{"compound": "amorphous SiO2 surface with OH at an areal density of 4.1 nm⁻²", "system": "C atom (in C2H8NOSi; bonded to 3 H and N; one of 2 alike) of the adsorbed product of the step O-SiH(NMe2)2* + H2O → O-SiH(NMe2)(OH)* + HNMe2 (earlier: SiH(NMe2)3 binds at O-H and loses NMe2 as HNMe2), adsorbed at a surface density of 0.69 × 10¹⁴ per cm²", "method": "HSE06 ΔSCF on r2SCAN+rVV10 geometries", "remark": "not checked against measurements; one small patch, and a learned potential made the glass; the surface is metastable, as it has a lower form; the product may have lower forms", "core-level C 1s binding-energy shift (relative to C bonded to 3 H and N in gaseous SiH(NMe2)3) [eV]": 0.24}
{"compound": "Ru(0001) slab with H adatoms in threefold fcc sites at full monolayer coverage", "system": "C atom (in C4H9O; bonded to 3 H and C) of reacted butanal (turned into C4H9O (with H from the slab, on Ru)), adsorbed at a surface density of 0.99 × 10¹⁴ per cm²", "method": "PBEsol ΔSCF on r2SCAN+rVV10 geometries", "remark": "not checked against measurements; other products may be lower; the hole is probably overscreened in this small cell", "core-level C 1s binding-energy shift (relative to C bonded to 3 H and C in gaseous butanal, after adding the adsorbate-free surface's work function) [eV]": -1.03}
{"compound": "HfO2(-111) (monoclinic, clean surface)", "system": "C atom (in C2H6N; bonded to 3 H and N; C-N 1.48 Å) of the adsorbed product of the step SiMe3(NMe2) → SiMe3* + NMe2*, adsorbed at a surface density of 0.76 × 10¹⁴ per cm²", "method": "HSE06 ΔSCF on r2SCAN+rVV10 geometries", "remark": "not checked against measurements; the product may have lower forms", "core-level C 1s binding-energy shift (relative to C bonded to 3 H and N in gaseous SiMe3(NMe2)) [eV]": -0.42}
{"compound": "adsorbate-free Rh(111)", "system": "C atom (bonded to 3 H and Al, and to Rh of the surface; one of 2 alike) of intact adsorbed AlHMe2, adsorbed at a surface density of 1.01 × 10¹⁴ per cm²", "method": "r2SCAN ΔSCF on r2SCAN+rVV10 geometries", "remark": "not checked against measurements; at best metastable, as a reacted form is lower", "core-level C 1s binding-energy shift (relative to C bonded to 3 H and Al in gaseous AlHMe2, after adding the adsorbate-free surface's work function) [eV]": -0.89, "initial-state part of the C 1s shift (relative to C bonded to 3 H and Al in gaseous AlHMe2, after adding the adsorbate-free surface's work function) [eV]": 2.22, "final-state (screening) part of the C 1s shift (relative to C bonded to 3 H and Al in gaseous AlHMe2, after adding the adsorbate-free surface's work function) [eV]": -3.11}
{"compound": "Si(100)-p(2×2) (clean, buckled dimers)", "system": "C atom (bonded to 3 H and C) of intact adsorbed EtCOOH, adsorbed at a surface density of 0.85 × 10¹⁴ per cm²", "method": "PBEsol ΔSCF on r2SCAN+rVV10 geometries", "remark": "not checked against measurements", "core-level C 1s binding-energy shift (relative to C bonded to 3 H and C in gaseous EtCOOH) [eV]": -1.37}
{"compound": "bare a-InGaZnO4 surface", "system": "C atom (bonded to 2 H and 2 C; one of 2 alike) of intact adsorbed Ru(EtCp)2, adsorbed at a surface density of 0.86 × 10¹⁴ per cm²", "method": "HSE06 ΔSCF on r2SCAN+rVV10 geometries", "remark": "not checked against measurements; one small patch, and a learned potential made the glass; a bond of the surface opens", "core-level C 1s binding-energy shift (relative to C bonded to 2 H and 2 C in gaseous Ru(EtCp)2) [eV]": 1.21}
{"compound": "β-Si3N4", "space_group": "P63/m", "system": "C on Si's site next to a vacancy of N, charge +1, on the N site with 3 Si at 1.73 Å, atom: C with 3 N at 1.38 to 1.40 Å, part of the defect", "method": "HSE06 ΔSCF on r2SCAN geometries", "remark": "such values missed their lab check", "core-level C 1s binding-energy shift (relative to C on Si's site at charge 0) [eV]": 0.19}
{"compound": "corundum (aluminium oxide)", "system": "C atom occupying an O lattice site complexed with a C atom occupying an Al lattice site (CO–CAl), charge +3, atom: C with 3 O at 1.38 to 1.52 Å and 1 C at 1.49 Å, part of the defect", "method": "HSE06 ΔSCF on r2SCAN geometries", "remark": "such values missed their lab check", "core-level C 1s binding-energy shift (relative to C on Al's site at charge +1) [eV]": -0.98}
{"compound": "bare TiSi2 (001) substrate (C54 phase)", "system": "C atom (bonded to H and 2 C; one of 4 alike) of intact adsorbed benzotriazole, adsorbed at a surface density of 0.64 × 10¹⁴ per cm²", "method": "RPBE ΔSCF on r2SCAN+rVV10 geometries", "remark": "not checked against measurements; the thin slab distorts; the surface is metastable, as it has a lower form", "core-level C 1s binding-energy shift (relative to C bonded to H and 2 C in gaseous benzotriazole, 1.38 and 1.41 Å from its heavy neighbours, after adding the adsorbate-free surface's work function) [eV]": -1.95}
{"compound": "4H-SiC(11-20)/SiO2 interface structure", "system": "C atom (bonded to 4 Si at 1.88 to 1.89 Å; 6.8 Å into the 4H-SiC from the interface) in a stack", "method": "HSE06 ΔSCF", "remark": "atoms' shifts narrowly missed their lab check; one small model of the interface", "core-level C 1s binding-energy shift (relative to the mean line inside the 4H-SiC) [eV]": 0.01}
{"compound": "bare, unpassivated (100) TiN", "system": "C atom (in C3H9Si; bonded to 3 H and Si; one of 3 alike) of the adsorbed product of the step SiMe3Cl → SiMe3* + Cl*, adsorbed at a surface density of 0.86 × 10¹⁴ per cm²", "method": "PBEsol ΔSCF on r2SCAN+rVV10 geometries", "remark": "not checked against measurements; the product may have lower forms", "core-level C 1s binding-energy shift (relative to C bonded to 3 H and Si in gaseous SiMe3Cl, after adding the adsorbate-free surface's work function) [eV]": -2.22}
{"compound": "Mo(110)-(2×1) with 0.5 ML of O in threefold hollow sites", "system": "C atom (in C2H5; bonded to 3 H and C) of reacted ZnEt2 (split into C2H5Zn (on Mo) and C2H5 (on Mo)), adsorbed at a surface density of 0.89 × 10¹⁴ per cm²", "method": "r2SCAN ΔSCF on r2SCAN+rVV10 geometries", "remark": "not checked against measurements; other products may be lower", "core-level C 1s binding-energy shift (relative to C bonded to 3 H and C in gaseous ZnEt2, after adding the adsorbate-free surface's work function) [eV]": -1.18, "initial-state part of the C 1s shift (relative to C bonded to 3 H and C in gaseous ZnEt2, after adding the adsorbate-free surface's work function) [eV]": 1.11, "final-state (screening) part of the C 1s shift (relative to C bonded to 3 H and C in gaseous ZnEt2, after adding the adsorbate-free surface's work function) [eV]": -2.29}
{"compound": "bare W(110)", "system": "C atom (in CH3; bonded to 3 H, and to 3 W of the surface) of reacted AlMe2(OiPr) (split into C4H10AlO (on W) and CH3 (on W)), coverage 0.88 per nm²", "method": "r2SCAN ΔSCF on r2SCAN+rVV10 geometries", "remark": "not checked against measurements; other products may be lower", "core-level C 1s binding-energy shift (relative to C bonded to 3 H and Al in gaseous AlMe2(OiPr), after adding the adsorbate-free surface's work function) [eV]": -0.22, "initial-state part of the C 1s shift (relative to C bonded to 3 H and Al in gaseous AlMe2(OiPr), after adding the adsorbate-free surface's work function) [eV]": 3.01, "final-state (screening) part of the C 1s shift (relative to C bonded to 3 H and Al in gaseous AlMe2(OiPr), after adding the adsorbate-free surface's work function) [eV]": -3.23}
{"compound": "(2×2)-O_fcc/Ir(111) at θ_O = 0.25", "system": "C atom (bonded to 3 F and C; one of 2 alike) of intact adsorbed hexafluoroacetylacetone (enol), adsorbed at a surface density of 0.98 × 10¹⁴ per cm²", "method": "r2SCAN ΔSCF on r2SCAN+rVV10 geometries", "remark": "not checked against measurements; a bond of the surface opens", "core-level C 1s binding-energy shift (relative to C bonded to 3 F and C in gaseous Hhfac, 1.34, 1.34, 1.34 and 1.52 Å from its heavy neighbours, after adding the adsorbate-free surface's work function) [eV]": -1.94, "initial-state part of the C 1s shift (relative to C bonded to 3 F and C in gaseous Hhfac, 1.34, 1.34, 1.34 and 1.52 Å from its heavy neighbours, after adding the adsorbate-free surface's work function) [eV]": -0.04, "final-state (screening) part of the C 1s shift (relative to C bonded to 3 F and C in gaseous Hhfac, 1.34, 1.34, 1.34 and 1.52 Å from its heavy neighbours, after adding the adsorbate-free surface's work function) [eV]": -1.90}
{"compound": "bare RuAl(110)", "system": "C atom (in C8H24N4Ta; bonded to 3 H and N; one of 8 alike) of reacted Ta(NMe2)5 (split into C8H24N4Ta (on Al and Ru), C2H5N (on Al and Ru) and H (on Ru)), coverage 1.00 per nm²", "method": "r2SCAN ΔSCF on r2SCAN+rVV10 geometries", "remark": "not checked against measurements; other products may be lower", "core-level C 1s binding-energy shift (relative to C bonded to 3 H and N in gaseous Ta(NMe2)5, after adding the adsorbate-free surface's work function) [eV]": -0.39, "initial-state part of the C 1s shift (relative to C bonded to 3 H and N in gaseous Ta(NMe2)5, after adding the adsorbate-free surface's work function) [eV]": 1.76, "final-state (screening) part of the C 1s shift (relative to C bonded to 3 H and N in gaseous Ta(NMe2)5, after adding the adsorbate-free surface's work function) [eV]": -2.15}
{"compound": "bare NiAl(110)", "system": "C atom (in C4H10Ga; bonded to 2 H, C and Ga; one of 2 alike) of reacted GaEt3 (split into C4H10Ga (on Al and Ni) and C2H5 (on Al and Ni)), coverage 1.08 per nm²", "method": "RPBE ΔSCF on r2SCAN+rVV10 geometries", "remark": "not checked against measurements; other products may be lower", "core-level C 1s binding-energy shift (relative to C bonded to 2 H, C and Ga in gaseous GaEt3, after adding the adsorbate-free surface's work function) [eV]": -1.39}